Calculated properties

PET-OMat-S (machine-learned potential) gives Hf<sub>4</sub>Ni (space group Ibam) an energy of formation of -0.13 eV per atom.

PBEsol+D3(BJ) gives Sn<sub>2</sub>ZnO<sub>2</sub>Cl<sub>2</sub> (space group C2/m) (remark: doubtful: it includes the strain energy of another functional's geometry) an energy of formation of -1.38 eV per atom.

DFT (LDA) predicts that FePtAl (space group P6<sub>3</sub>/mmc) (remark: doubtful: it includes the strain energy of another functional's geometry) has an energy of formation of -0.47 eV per atom.

PET-OMat-S (machine-learned potential) gives Ti<sub>3</sub>NbCu<sub>2</sub> (space group P4/mmm) an energy of formation of -0.03 eV per atom.

MACE-MPA-0 (machine-learned potential) gives Na<sub>4</sub>CuCl<sub>5</sub> (space group R3m) an energy of formation of -1.55 eV per atom.

RPA@r2SCAN predicts that TaSnS<sub>2</sub>Se<sub>2</sub> (space group P-3m1) (remark: doubtful: it includes the strain energy of another functional's geometry) has an energy of formation of -0.71 eV per atom.

PBEsol+D3 gives Na<sub>2</sub>LiCa<sub>6</sub>N<sub>3</sub>S<sub>3</sub> (space group C2/m) (remark: doubtful: it includes the strain energy of another functional's geometry) an energy of formation of -1.45 eV per atom.

DFT (PBEsol) gives In<sub>5</sub>N<sub>3</sub>As<sub>2</sub> (space group R3m) an energy of formation of 0.11 eV per atom.

PET-MAD-S 1.6+D3(BJ) (machine-learned potential) predicts that MgCdHg2Te4 (space group I-42m) has an energy of formation of -0.49 eV per atom.

DFT (PBEsol) predicts that La4AsP2Se (space group P2/m) has an energy of formation of -1.73 eV per atom.

hybrid DFT (HSE06) gives Ag<sub>3</sub>ClI<sub>2</sub> (space group Imm2) an energy of formation of -0.52 eV per atom.

DFT (PBEsol) gives Ba2ZrO2Se2 (space group I4/mmm) an energy of formation of -2.56 eV per atom.

DFT (PBEsol) gives LaAuGe (space group P6<sub>3</sub>/mmc) an energy of formation of -0.90 eV per atom.

hybrid DFT (HSE06) gives Sn<sub>4</sub>PbAs<sub>2</sub> (space group P1) an energy of formation of 0.01 eV per atom.

DFT (r2SCAN) gives K<sub>3</sub>NbSe<sub>2</sub>Te<sub>2</sub> (space group Fmm2) an energy of formation of -1.15 eV per atom.

r2SCAN+rVV10 gives C<sub>4</sub>H<sub>7</sub>N<sub>3</sub>S<sub>2</sub> (space group P2<sub>1</sub>/c) an energy of formation of -0.02 eV per atom.

DFT (PBEsol) gives Cd<sub>3</sub>BeS<sub>2</sub>Te<sub>2</sub> (space group Pm) an energy of formation of -0.48 eV per atom.

DFT (r2SCAN) predicts that Mn<sub>16</sub>PbGe (space group C2/m) has an energy of formation of 0.55 eV per atom.

DFT (PBEsol) predicts that HgBe<sub>4</sub>S<sub>2</sub>Te<sub>3</sub> (space group R3m) has an energy of formation of -0.39 eV per atom.

DFT (PBEsol) gives Li<sub>2</sub>HgSiS<sub>3</sub>Se (space group Cm) (Cm order with 50% unlike pairs) an energy of formation of -0.82 eV per atom.

hybrid DFT (HSE06) gives KAgO2 (space group C2/m) an energy of formation of -0.57 eV per atom.

DFT (LDA) predicts that Ru3As (space group Pm-3n) (remark: doubtful: it includes the strain energy of another functional's geometry) has an energy of formation of 0.59 eV per atom.

DFT (r2SCAN) gives SnBi<sub>2</sub>Se<sub>2</sub>Te<sub>2</sub> (space group Imm2) an energy of formation of -0.23 eV per atom.

DFT (r2SCAN) predicts that ordered Sn<sub>0.375</sub>Ge<sub>0.625</sub>S (space group Cm) (Cm order with 38% unlike pairs) (remark: doubtful: it includes the strain energy of another functional's geometry) has an energy of formation of -0.23 eV per atom.